Computed values

At the r2SCAN+rVV10 level, the reaction B-C + NH3 → B-NH2 + H-C of one molecule with one B-C bond in SiBCN glass (H atomic fraction 8%, model stoichiometry Si$_{28}$B$_{24}$N$_{54}$C$_{8}$H$_{10}$) (at one 1.57 Å bond picked as typical, with the attacked B bonded to 2 N and 1 C, and the leaving C to 2 B and 2 Si at angles of 108°, 113° and 114° to the bond, with the molecule beside it, before it reacts) (remark: the glass is a bond-switching model) shows a B(attacked)–C(leaving) distance of 1.67 Å, an interatomic distance from the attacked B center to the N of the reacting molecule of 1.58 Å, a distance between the N of the molecule and the transferred H of 1.06 Å and a distance between the leaving C and the transferred H of 2.92 Å.